DFT results

[HSE] Si vacancy (V_Si) near the SiO2/4H-SiC(1-100) interface, on the 4H-SiC side, 2.1 Å from interface 2, site with 4 C nearest neighbors (remark: one site in one model; one charge is only metastable; the defect moves or rebonds away from this site; includes a wider rearrangement of the stack; this method missed its lab check; includes rebonding): E_vert(-1 → 0) − EV in 4H-SiC = 1.12 eV, ionic relaxation energy in charge state 0 after a vertical transition from charge state -1 = 2.20 eV, ΔQ (0/-1) = 15.7 amu^½ Å